{"compound": "tetragonal Li2Mg2PdRuSn2", "space_group": "P-4m2, No. 115", "method": "r²SCAN", "V/N [Å³/atom]": 17}